Formula	Space group	Case	Theory	Remark	Result
Sc4RuCu2Ga	R-3m	(10-10) surface, 3.9 Å film	r2SCAN	-	work function 3.10 eV
AgBa$_{4}$F$_{4}$Li$_{2}$NaTe$_{4}$	No. 121	-	PET-MAD-S 1.6 (machine-learned potential)	-	transverse speed of sound in a polycrystal 2.006 km/s; elastic Debye temperature 225.6 K
CaGeMg	No. 62	-	HSE06	-	formation energy -0.61 eV per atom
BiK$_{2}$S$_{4}$Y	No. 10	neutral K vacancy (site 2 of 2), 32-atom cell	r2SCAN	-	mean outward shift of the defect site's first shell of neighbours 0.036 Å; largest shift of a host atom 0.123 Å
TiMoC	I41md	(110) surface, 4.5 Å film	r2SCAN	-	work function 3.44 eV
hcp aluminum	-	-	PBEsol	-	density of states within about 0.4 eV of the Fermi level 0.421 states/eV per atom
I$_{3}$NaO$_{8}$	No. 81	P-on-O substitution (site 4 of 4), 6.25% P	LDA	doubtful	calculated widest gap near the Fermi level 1.317 eV
Co$_{4}$Pt$_{3}$(100) slab	No. 139	4.0 Å film	r2SCAN	-	surface energy 2.14 J/m²
Ba$_{2}$Cu$_{3}$NiP$_{8}$	No. 115	-	r2SCAN	-	formation energy -0.61 eV per atom
AuCu$_{3}$Pd(001) slab	No. 15	8.7 Å film	r2SCAN	-	density of states within about 0.2 eV of the Fermi level 0.291 states/eV per atom
SrLa2	P-3m1	(10-10) surface, 6.6 Å film	HSE06	doubtful: it includes the strain energy of another functional's geometry	surface energy 0.63 J/m²
AuHf$_{2}$Pt$_{3}$Zr$_{2}$	No. 107	-	r2SCAN+SOC	-	density of states within about 0.4 eV of the Fermi level 0.807 states/eV per atom; energy of mixing from HfZrAu2 and HfZrPt2 in the P4mm structure 19.97 meV/atom
CuFe$_{2}$Hf$_{3}$(110) slab	No. 123	6.6 Å film	HSE06	-	work function 4.10 eV
Cu$_{2}$HgS$_{3}$SnTe	No. 8	-	BEEF-vdW	-	density of states within about 0.4 eV of the Fermi level 0.143 states/eV per atom
Sr3Pd4Sb4	Immm	neutral Pd vacancy (3-fold site), 33-atom cell	TM	-	density of states within about 0.4 eV of the Fermi level 0.487 states/eV per atom
LaTaO4	Cmc21	Rh substituting for Ta, 1 in 4	r2SCAN	doubtful: it includes the strain energy of another functional's geometry	substitution energy 9.22 eV